Simulation summary

compound & symmetry & case & theory & remark & result \\
\hline
gas-phase reaction Hf(nPr)4 → HfH(nPr)3 + propene & - & - & transition-state theory on ωB97M-V//PBE0-D3(BJ) & not checked against measurements; the saddle lies below the separated products & log10 of the high-pressure-limit rate constant in s⁻¹ at 200 °C 0.0; log10 of the high-pressure-limit rate constant in s⁻¹ at 300 °C 2.3; log10 of the high-pressure-limit rate constant in s⁻¹ at 400 °C 3.9 \\
monoclinic ZrO2 & P21/c & F on O's site, charge 0, spin 1/2, on the O site with 3 Zr at a mean 2.09 Å, about C1 symmetry, nucleus: Zr with 7 O at 2.08 to 2.27 Å, 3.25 Å from the atom with the most spin & DD-PBE0 on HSE06 geometries & - & Voronoi spin population of the atom 0.156 electrons \\
cubic AuAl2 & Fm-3m, #225 & substitutional Au on the Al sublattice paired with a single Al vacancy & r2SCAN & not checked against measurements & association energy (> 0 is attractive) for Al vacancy and Au on Al's site 0.05 eV \\
a free-standing (100) film of 6 cation layers cut from tetragonal (P42/nmc) Hf0.5Zr0.5O2 & - & indexed on a 3.6 × 3.6 × 5.2 Å cell, Hf and Zr in alternate planes, bare & HSE06 on r2SCAN+rVV10 geometries & not checked against measurements; the film left that phase as it relaxed, and what it became depends on the search & slab energy in excess of the bulk crystal divided by the total area of both surfaces 1.139 J m-2; energy above the bulk monoclinic (P21/c) polymorph 563.8 meV per cation; absolute difference in E_vac between the top and bottom surfaces 0.00 eV \\
gas-phase reaction BMe2(CH2tBu) → BMe2 + CH2tBu & - & - & ωB97M(2)//PBE0-D3(BJ) & not checked against measurements & bond dissociation energy at 298 K (as an enthalpy) 421.0 kJ mol⁻¹ \\
gas-phase oxidative-addition pathway from CuCl + HI to CuHClI & - & - & ωB97M-V//ωB97X-D3(BJ) & this method missed its lab check on transition metals' reaction enthalpies; a species has a lower, rearranged form; a species is a high-lying triplet, not what would really form & ΔH of reaction at 298 K 115.7 kJ mol⁻¹; ΔG of reaction at 100 °C and 1 bar 155.6 kJ mol⁻¹; ΔG of reaction at 200 °C and 1 bar 166.3 kJ mol⁻¹; ΔG of reaction at 300 °C and 1 bar 176.9 kJ mol⁻¹; ΔG of reaction at 400 °C and 1 bar 187.4 kJ mol⁻¹ \\
GaCl2⁻ + GeH3 dissociation channel of gas-phase Ga(GeH3)Cl2⁻ & - & - & ωB97M-V//ωB97X-D3(BJ) & not checked against measurements & dissociation energy D_0 1.21 eV \\
Nb–Bi pair (neutral atoms, isolated) & - & lowest-lying state found, central collision (b = 0), energy in the centre-of-mass frame & scalar-relativistic ωB97M-V & not checked against measurements; lacks spin-orbit coupling, which matters here & distance of closest approach at 1 eV 2.108 Å; distance of closest approach at 3 eV 2.014 Å; distance of closest approach at 10 eV 1.821 Å; distance of closest approach at 30 eV 1.579 Å; distance of closest approach at 100 eV 1.273 Å \\
LaF3 (0001) surface & - & reaction La(OH)* + 2 F* → La vacancy + LaF2(OH)(g) at a top La atom (originally bonded to 9 F), A = 1.33 nm² per surface cell & RPBE//r2SCAN+rVV10 & not checked against measurements & etch product desorption energy 3.09 eV \\
trimethylsilyl chloride on clean Pt(111) & - & coverage 0.94 per nm², reacted: split into SiC3H9 (on Pt) and Cl (on Pt), 1 Si-Cl bond opened & r2SCAN+rVV10 & this method missed its lab check; other products may be lower & energy of reactive adsorption from the gas phase, negative for exothermic adsorption -1.49 eV \\
AlMe3 adsorbed on bare anatase TiO2(001) & - & coverage 0.78 per nm², reacted: split into AlCH3 (on O) and 2 × CH3 (on Ti), 2 Al-C bonds opened & HSE06-D3//r2SCAN+rVV10 & not checked against measurements; the real surface's reconstruction is left out; counts from the monomer, though the vapour can be largely dimers; other products may be lower & energy of reactive adsorption from the gas phase, negative for exothermic adsorption -4.28 eV \\
cleavage of the Si–Si bond in the Si cluster model SiH2(OH)-SiH(SiH3)2 by aqueous HF2⁻ & - & 3 additional explicit H₂O, etchant at 1 mol L⁻¹, associative reaction path & ωB97M-V/SMD//B3LYP-D4 & this method missed its lab check & G(product complex) − G(separated reactants) at 25 °C -104.0 kJ mol⁻¹ \\
shorted capacitor of (0001)-oriented wurtzite-type Al0.67Sc0.33N with (001)-oriented, MoO2-terminated SrMoO3 electrodes & - & 8 cation planes thick, ordered alloy with zigzag chains of the rarer cation, cubic perovskite SrMoO3 strained to fit the film, single domain & r2SCAN+rVV10 & not checked against measurements & minimum principal strain of the electrode matched to the film (tensile positive) 0.1 %; upper principal value of the electrode's lattice-mismatch strain when fitted to the film (positive if stretched) 4.5 % \\
rutile TiO2 with 2 Bi for Ti and 1 O vacancy in 12 formula units & - & lowest arrangement found, stress-free, space group Pm, the ideal rutile cell's axes a ≤ b & r2SCAN+rVV10 & not checked against measurements; the rutile cell is partly reconstructed; the rutile cell can't hold a distortion that may lower it; functionals disagree on whether it's polar; its symmetry isn't settled; undoped rutile TiO2 comes out much too soft; includes local shifts around the defects & mean Ti polar displacement along the a axis 0.066 Å; mean polar off-centring of titanium along the b axis 0.066 Å; mean polar off-centring of titanium along the c axis 0.043 Å \\
aqueous-phase hydrolysis of the Si-O linkage by water in the Si(OSiH3)(OH)F-OSiH3 cluster representing SiO2 & - & associative mechanism, in pure water, 3 extra water molecules treated explicitly & ωB97M-V/SMD//B3LYP-D4 & this method missed its lab check & gas-phase electronic contribution to the activation free energy at 25 °C 44.9 kJ mol⁻¹; implicit solvation contribution to the free energy barrier at 25 °C -37.2 kJ mol⁻¹; ZPE correction to the activation free energy at 25 °C 1.7 kJ mol⁻¹; thermal correction to ΔH‡ at 25 °C (ZPE not included) -4.0 kJ mol⁻¹; ΔG‡ − ΔH‡ at 25 °C (entropic term, −TΔS‡) 52.9 kJ mol⁻¹ \\
the reaction CH3C(O)CC(CH3)O* → CH3C(C)O* + CH3CO* on Ir(111) & - & - & harmonic transition-state theory on r2SCAN+rVV10//rev-vdW-DF2 & the same calculation in rev-vdW-DF2 missed its lab check on barriers & lg(k_fwd/s⁻¹) at 200 °C 4.9; lg(k_fwd/s⁻¹) at 300 °C 6.2; lg(k_fwd/s⁻¹) at 400 °C 7.1; log10 of the reverse rate constant in s⁻¹ at 300 °C, per site at unit coverages 2.5 \\